Ba3TcO6 [C2/m] | r²SCAN | lattice constant a 10.44 Å | lattice constant b 6.054 Å | lattice constant c 6.313 Å | density 6.038 g/cm³ | mean distance to the nearest neighbour 2.133 Å | β of the conventional cell 123.3 °
Al1 In1 Sb2 [R3m, rhombohedral], Pb incorporated on the Al sublattice (Pb_Al), 1 out of 7 | r²SCAN | lattice constant a 4.549 Å | lattice constant c 22.17 Å | mean distance from the doped site to its 4 nearest neighbours 2.997 Å | change in volume per atom 2.629 %
Heusler MnCo2Si [Fm-3m], Au substituting for Si, 25% Au | GGA-PBEsol | lattice constant a 5.619 Å | mean distance from the doped site to its 8 nearest neighbours 2.547 Å | change in volume per atom 3.244 %
Ge1 N2 Sn1 [Ima2, orthorhombic], Al incorporated on the Sn sublattice (Al_Sn), 1 out of 8 | GGA-PBEsol | lattice constant a 5.600 Å | lattice constant b 7.689 Å | lattice constant c 5.058 Å | mean distance from the doped site to its 3 nearest neighbours 1.945 Å | change in volume per atom -1.266 %
Ru3 Ti4 W1 [P4/mmm, tetragonal] | r²SCAN | lattice constant a 3.077 Å | lattice constant c 12.49 Å | density 9.527 g/cm³ | mean distance to the nearest neighbour 2.667 Å | shortest distance between two atoms 2.648 Å
Hf2 Se10 Sn2 Zr1 [P-3m1, trigonal], P incorporated on the Se sublattice (P_Se) (site 5 of 5), 1 out of 30 | r²SCAN+D3(BJ) | lattice constant a 3.785 Å | lattice constant c 30.74 Å | mean distance from the doped site to its 3 nearest neighbours 2.543 Å | change in volume per atom -1.183 %
Br4 Cs1 S1 Ta1 [C2, monoclinic] | GGA-PBEsol | lattice constant a 12.40 Å | lattice constant b 5.099 Å | lattice constant c 7.553 Å | density 4.919 g/cm³ | mean distance to the nearest neighbour 2.584 Å | β of the conventional cell 109.8 °
Pt6PdAl [P4/mmm], Ni substituting for Pd, 1 in 4 | r²SCAN | lattice constant a 3.898 Å | lattice constant c 7.805 Å | mean distance from the doped site to its 12 nearest neighbours 2.748 Å | change in volume per atom -0.790 %
Nb₂AlC MAX phase [P6₃/mmc, hexagonal], Y incorporated on the Nb sublattice (Y_Nb), 1 out of 16 | r²SCAN | lattice constant a 3.128 Å | lattice constant c 14.05 Å | mean distance from the doped site to its 3 nearest neighbours 2.374 Å | change in volume per atom 2.207 %
Rh7 W1 [Fm-3m, cubic] | r²SCAN | lattice constant a 7.646 Å
Ga12 Pd1 Y4 [Im-3m, cubic], Sc incorporated on the Y sublattice (Sc_Y), doped with 25% scandium | r²SCAN | lattice constant a 8.519 Å | mean distance from the doped site to its 12 nearest neighbours 2.985 Å | change in volume per atom -2.128 %
Ge2VF8 [C2/m] | rVV10 | lattice constant a 13.28 Å | lattice constant b 5.371 Å | lattice constant c 4.789 Å
Ho1 Se2 Tl1 [R-3m, rhombohedral] | GGA-PBEsol | lattice constant a 4.120 Å | lattice constant c 22.45 Å | density 7.956 g/cm³ | mean distance to the nearest neighbour 2.940 Å | shortest distance between two atoms 2.844 Å [measured: a = 4.17, c = 23.16 Å (α-NaFeO2 type); Ho1 Se2 Tl1 (monoclinic): density 7.4 g/cm³ (X-ray)]
Zr4NiS8 [C2/m] | GGA-PBEsol | lattice constant a 11.34 Å | lattice constant b 7.141 Å | lattice constant c 8.356 Å | density 4.530 g/cm³ | mean distance to the nearest neighbour 2.450 Å | β of the conventional cell 132.6 °
Al1 As4 Ga2 In1 [P-42m, tetragonal], Mg incorporated on the In sublattice (Mg_In), 1 out of 4 | r²SCAN | lattice constant a 5.766 Å | lattice constant c 5.776 Å | mean distance from the doped site to its 4 nearest neighbours 2.549 Å | change in volume per atom -0.533 %
Al5 Co1 [I4/mcm, tetragonal], Cu incorporated on the Co sublattice (Cu_Co), 1 out of 4 | GGA-PBEsol | lattice constant a 6.202 Å | lattice constant c 9.645 Å | mean distance from the doped site to its 10 nearest neighbours 2.584 Å | change in volume per atom 1.391 %
In2 Pd3 S2 [R-3m, rhombohedral], N incorporated on the S sublattice (N_S), 1 out of 8 | r²SCAN | lattice constant a 5.767 Å | lattice constant c 13.55 Å | mean distance from the doped site to its 3 nearest neighbours 2.044 Å | change in volume per atom -1.843 %
Be2 Se3 Zn1 [Cc, monoclinic], S incorporated on the Se sublattice (S_Se) (site 1 of 3), 1 out of 18 | r²SCAN | lattice constant a 6.498 Å | lattice constant b 11.29 Å | lattice constant c 6.492 Å | mean distance from the doped site to its 4 nearest neighbours 2.235 Å | change in volume per atom -0.879 %
Nb1 O5 V1 [Pmn2₁, orthorhombic] | r²SCAN | lattice constant a 3.699 Å | lattice constant b 4.029 Å | lattice constant c 12.32 Å
N2 V1 W1 [P3m1, trigonal] | r²SCAN | lattice constant a 2.810 Å | lattice constant c 16.48 Å
Ag1 Al3 Ba1 [I4mm, tetragonal] | r²SCAN | lattice constant a 4.486 Å | lattice constant c 11.68 Å
Ca2LaIn9 [P4/mmm], Hg substituting for In (site 4 of 4), 1 in 18 | r²SCAN | lattice constant a 4.720 Å | lattice constant c 14.04 Å | mean distance from the doped site to its 12 nearest neighbours 3.330 Å | change in volume per atom -0.215 %
F6 La1 Na1 Sr1 [P3, trigonal] | HSE | lattice constant a 6.223 Å | lattice constant c 3.845 Å
Si [Ia-3, cubic] | GGA-PBEsol | lattice constant a 6.607 Å | density 2.587 g/cm³ | mean distance to the nearest neighbour 2.337 Å | shortest distance between two atoms other than H 2.337 Å [measured: a = 6.62 Å (Si (III), bcc, metastable at atmospheric pressure, recovered after decompression), density 2.559 g/cm³ (Si-III (gamma), cubic, metastable, after pressure release)]
Fe1 I1 O6 Sr1 [P312, trigonal], S incorporated on the I sublattice (S_I), 1 out of 6 | r²SCAN (remark: not the ground state) | lattice constant a 5.141 Å | lattice constant c 5.341 Å | mean distance from the doped site to its 6 nearest neighbours 1.673 Å | change in volume per atom -2.510 %
Hf2CSb [P63/mmc] | r²SCAN | lattice constant a 3.424 Å | lattice constant c 13.67 Å
Ti2HgCl4 [P-1], Se substituting for Cl (site 2 of 2), 1 in 16 | rVV10 | lattice constant a 3.309 Å | lattice constant b 5.913 Å | lattice constant c 9.158 Å | mean distance from the doped site to its 3 nearest neighbours 2.575 Å | change in volume per atom 1.092 %
Fe2 Ge1 Pt5 [Pbam, orthorhombic], Si incorporated on the Ge sublattice (Si_Ge), 1 out of 4 | GGA-PBEsol | lattice constant a 5.419 Å | lattice constant b 10.61 Å | lattice constant c 3.943 Å | mean distance from the doped site to its 12 nearest neighbours 2.697 Å | change in volume per atom -0.441 %
P1 Sb1 [R3m, rhombohedral] | r²SCAN+D3(BJ) | lattice constant a 3.921 Å | lattice constant c 10.38 Å | density 5.506 g/cm³ | mean distance to the nearest neighbour 2.626 Å | mean spacing of the layers 3.459 Å
Mo3 Se4 Te4 W1 [Cm, monoclinic] | HSE06+D3 | lattice constant a 13.68 Å | lattice constant b 3.378 Å | lattice constant c 11.70 Å | density 8.049 g/cm³ | mean distance to the nearest neighbour 2.575 Å | β of the conventional cell 98.18 °
As2 Si2 Ta1 V1 [P4mm, tetragonal] | r²SCAN | lattice constant a 3.447 Å | lattice constant c 7.662 Å | density 7.985 g/cm³ | mean distance to the nearest neighbour 2.560 Å | mean distance from As to its 9 nearest neighbours 2.809 Å
Ag1 Co1 F4 [Cmmm, orthorhombic], Ir incorporated on the Co sublattice (Ir_Co), 1 out of 4 | r²SCAN (remark: not the ground state) | lattice constant a 7.246 Å | lattice constant b 7.390 Å | lattice constant c 3.171 Å | mean distance from the doped site to its 6 nearest neighbours 1.973 Å | change in volume per atom 3.020 %